Computed values

We ran DFT-r2SCAN on the (100) surface of Ag3AsS4 (space group P-43m) (slab: large) and found that its meta-GGA (r2SCAN) adsorption energy for *Cl is 0.45 eV. We ran DFT-r2SCAN on ordered Hf0.5Ti1.5N(010) surface (space group Amm2) and found that its meta-GGA (r2SCAN) adsorption energy for *Cl is -3.51 eV. We ran DFT-r2SCAN on the (114) surface of Mg3Au2Ga3 (space group Cmcm) and found that its meta-GGA (r2SCAN) adsorption energy for *Cl is -1.72 eV. When MgRuB(101) surface (space group Pnma) (slab: large) is calculated with DFT-r2SCAN, the meta-GGA (r2SCAN) adsorption energy for *Cl is -2.13 eV, the OH adsorption energy (r2SCAN) is -1.83 eV and the r2SCAN adsorption energy of Cl relative to that of OH is -0.301 eV. When Ti2CuN(150) surface (space group Cmcm) is calculated with DFT-r2SCAN, the meta-GGA (r2SCAN) adsorption energy for *Cl is -2.629 eV. When the (001) surface of ScNi2As2 (space group P4/nmm) (slab: large) is calculated with DFT-r2SCAN, the meta-GGA (r2SCAN) adsorption energy for *Cl is -1.30 eV. When Y2Al3Si(111) surface (space group Pmm2) is calculated with DFT-r2SCAN, the meta-GGA (r2SCAN) adsorption energy for *Cl is -2.274 eV. We ran DFT-r2SCAN on MgPtIn(101) surface (space group Pnma) (slab: large) and found that its meta-GGA (r2SCAN) adsorption energy for *Cl is -1.82 eV, its OH adsorption energy (r2SCAN) is -1.44 eV and its r2SCAN adsorption energy of Cl relative to that of OH is -0.38 eV.